Computed values

[RPBE on rescaled PBEsol geometries] Cu in Fm-3m, No. 225, atomic oxygen adsorbed on the (111) surface, hcp-bound O at the A step (2 Cu_edge, 1 Cu_terrace), unreconstructed (557) vicinal with 12.4 Å wide terraces, step coverage 1 O per 7.6 Å (remark: not checked against measurements): energy relative to the most stable terrace site = -0.20 eV
[r²SCAN+rVV10 on rescaled PBEsol geometries] Ru in P63/mmc, adsorbed atomic C on the (0001) surface, unreconstructed, with the A step (close-packed, with a square microfacet), on the vicinal (01-19) surface with terraces 10.5 Å wide on average, between A and B steps in turn, one C per 8.1 Å of step, with C at the step, bonded to 2 Ru of the step's edge and 2 Ru of the step's foot (remark: not checked against measurements): energy relative to the most stable terrace site = -0.07 eV